{"compound": "clean tungsten (110) surface", "system": "WOCl4 adsorbed on a full inhibitor layer of aniline (bound by aniline → C6H6N* + ½ H2; 2.7 per nm²), less one molecule per cell,, 1.48 nm² cell", "method": "r²SCAN+rVV10", "nearest-neighbour distance from the molecule's O to surface W [angstrom]": 2.03, "minimum distance between tungsten atoms of the molecule and surface tungsten atoms [angstrom]": 2.57, "height of the precursor W atom above the topmost heavy atom of the undisturbed layer [angstrom]": -0.1, "net Bader charge of the adsorbed molecule [e]": -2.27}
{"compound": "amorphous Al₂O₃ film surface with an areal OH density of 7.2/nm²", "system": "reaction C11H19O2* + H2 → Hthd + H* at a full inhibitor layer of 2,2,6,6-tetramethyl-3,5-heptanedione (enol) (bound by Hthd + OH* → C11H19O2* + H2O; 1.8 per nm²), 1.11 nm² cell", "method": "r²SCAN+rVV10", "remark": "this method missed its lab check on layers' densities and losses; a higher saddle may lie on the way; crowded by its periodic images; one patch of a glass that a learned potential made; the slab has a lower form", "reaction barrier from the adsorbed state [eV]": 1.92, "E_TS − E(separated reactants) [eV]": 1.81}
{"compound": "amorphous HfO₂ film surface with an areal OH density of 6.7/nm²", "system": "reaction C4H7O2* + H2O → nPrCOOH + OH* at a full inhibitor layer of butanoic acid (bound by nPrCOOH + OH* → C4H7O2* + H2O; 5.0 per nm²), 1.19 nm² cell", "method": "rev-vdW-DF2//r²SCAN+rVV10", "remark": "r2SCAN+rVV10 missed its lab check on layers' densities and losses; one patch of a glass that a learned potential made", "reaction energy to the fully separated products, referenced to the separated reactants [eV]": 1.09}
{"compound": "pristine TiN(100)", "system": "tris(cyclopentadienyl)lanthanum adsorbed on a full inhibitor layer of butanethiol (bound by BuSH → C4H9S* + ½ H2; 5.6 per nm²), 1.78 nm² cell, gas at 10 Pa", "method": "transition-state theory on r²SCAN+rVV10", "remark": "not checked against measurements; the reference layer relaxed to a lower form; with estimated vibrations", "log₁₀ of the equilibrium fractional surface coverage of the undissociated molecule at 250 °C, reactions excluded": -7.6}
{"compound": "disordered RuO2 layer on Ru(0001), with 3.8 OH per nm² (a model of ruthenium's native oxide), carrying the product of O-H* + MoOCl4 → O-MoOCl3* + HCl", "system": "reaction MoOCl3* + H2 → MoHCl3(OH)*, 1.57 nm² cell", "method": "rev-vdW-DF2//r²SCAN+rVV10", "remark": "not checked against measurements; its electronic state is in doubt; one patch of a glass that a learned potential made", "reaction barrier from the adsorbed state [eV]": 1.25, "E_TS − E(separated reactants) [eV]": 1.16, "energy of the adsorbed products relative to the separated reactants [eV]": 0.37}
{"compound": "amorphous SiO₂ film surface with an areal OH density of 4.1/nm²", "system": "reaction O-H* + HfCl4 → O-HfCl3* + HCl at a full inhibitor layer of benzoic acid (bound by PhCOOH + OH* → C7H5O2* + H2O; 3.4 per nm²), less one molecule per cell,, 1.45 nm² cell, gas at 10 Pa", "method": "transition-state theory on ωB97M-V//r²SCAN+rVV10", "remark": "not checked against measurements; one patch of a glass that a learned potential made; the slab has a lower form; with estimated vibrations", "Arrhenius activation energy of the surface reaction starting from the adsorbed state at 250 °C [eV]": 1.08, "log k (base 10, k in s⁻¹) for the surface reaction from the adsorbed state at 250 °C": 2.7, "log10 of the backward rate constant (s⁻¹) at 250 °C": 11.8, "log10 of the probability of reaction per gas-surface collision at 250 °C": -0.1}
{"compound": "bare Ru(0001)", "system": "reaction Si(NCO)4 → Si(NCO)3* + NCO* at a full inhibitor layer of (dimethylamino)trimethylsilane (bound by SiMe3(NMe2) → SiC5H14N* + ½ H2; 1.9 per nm²), less one molecule per cell,, 1.57 nm² cell", "method": "optB88-vdW//r²SCAN+rVV10", "remark": "not checked against measurements", "energy of the adsorbed products relative to the separated reactants [eV]": -2.31}
{"compound": "NH₂/NH-terminated amorphous Si₃N₄ (4.3 NH₂/nm², 4.3 NH/nm²)", "system": "triisobutylaluminium adsorbed, 2.33 nm² cell", "method": "transition-state theory on HSE06-D3(BJ)//r²SCAN+rVV10", "remark": "not checked against measurements; one patch of a glass that a learned potential made; the slab has a lower form", "Arrhenius desorption activation energy of the intact molecule at 250 °C [eV]": 2.05, "log10[k_des,mol (s⁻¹)] at 150 °C": -4.5, "log10[k_des,mol (s⁻¹)] at 250 °C": 0.2, "log10[k_des,mol (s⁻¹)] at 350 °C": 3.4, "log10[k_des,mol (s⁻¹)] at 450 °C": 5.6}
{"compound": "clean cobalt (0001) surface", "system": "reaction MoCl5 → MoCl4* + Cl* at a full inhibitor layer of ethanol (bound by EtOH → C2H5O* + ½ H2; 5.4 per nm²), 1.47 nm² cell, gas at 10 Pa", "method": "transition-state theory on optB88-vdW//r²SCAN+rVV10", "remark": "not checked against measurements; a product has no bond to the surface, and might desorb; from a constrained structure, not a true saddle; the adsorbed precursor is ionized, so this holds only at about one per cell; the product can fall back, so it assumes a further step that takes 1 s; the top may be a constrained point on the way into the layer; with estimated vibrations", "log10(r_net / s⁻¹) per site at 250 °C, competing reactions neglected": -2.5, "log10(r_net / s⁻¹) per site at 400 °C, competing reactions neglected": -3.1, "log10(r_net / s⁻¹) per site at 550 °C, competing reactions neglected": -5.0}
{"compound": "clean copper (111) surface", "system": "reaction SiH(NMe2)3 → Si(NMe2)3* + H* (SiH(NMe2)3 = tris(dimethylamino)silane) at a full inhibitor layer of butanethiol (bound by BuSH → C4H9S* + ½ H2; 6.1 per nm²), 1.48 nm² cell", "method": "r²SCAN+rVV10", "remark": "not checked against measurements; a structure isn't fully relaxed; a surface atom is drawn up, over an unknown barrier; from a constrained structure, not a true saddle; its electronic state is in doubt", "E_TS − E(separated reactants) [eV]": 3.68, "reaction barrier from the adsorbed state [eV]": 4.10, "E_TS(inhibited) − E_TS(uninhibited), each at its best site [eV]": 4.67}
{"compound": "Si₀.₅Ge₀.₅(100)-(2×1):H (1 H per dimer atom)", "system": "reaction Ge-H* + Ru(EtCp)2 → Ge-Ru(EtCp)* + EtCpH (Ru(EtCp)2 = bis(ethylcyclopentadienyl)ruthenium), 1.22 nm² cell", "method": "r²SCAN+rVV10", "remark": "not checked against measurements; one random arrangement of the alloy", "energy of the adsorbed products relative to the separated reactants [eV]": 0.37, "reaction energy to the fully separated products, referenced to the separated reactants [eV]": 1.80, "ΔE_r for non-interacting reactants going to non-interacting products, with the surface annealed [eV]": 1.69, "desorption energy E_des of the gas-phase product [eV]": 1.43}
{"compound": "Cl/Si(100)-(2×1) at one Cl per dimer atom", "system": "reaction Ru(tmm)(CO)3 → Ru(tmm)(CO)2* + CO (Ru(tmm)(CO)3 = tricarbonyl(trimethylenemethane)ruthenium), 1.18 nm² cell, gas at 10 Pa", "method": "transition-state theory on optB88-vdW//r²SCAN+rVV10", "remark": "r2SCAN+rVV10 missed its lab check on sticking probabilities", "log10(r_net / s⁻¹) per site at 150 °C, competing reactions neglected": -14.7, "log10(r_net / s⁻¹) per site at 250 °C, competing reactions neglected": -11.7, "log10(r_net / s⁻¹) per site at 350 °C, competing reactions neglected": -9.6, "log10(r_net / s⁻¹) per site at 450 °C, competing reactions neglected": -8.1}